Calculated properties

According to LDA, Zn$_2$As$_3$Br (space group C2/c, #15) has a bulk modulus B of 58 GPa. According to PET-OMAD-S (machine-learned potential), GaCu$_4$Sc (space group Cmmm, #65) has a bulk modulus B of 120 GPa. At the PET-OMat-S+D3(BJ) (machine-learned potential) level, B$_6$Sb$_5$P (space group P31m, #157) shows a bulk modulus B of 112 GPa. At the PBEsol level, AlB$_3$P$_3$As (space group Pm, #6) shows a bulk modulus B of 129 GPa.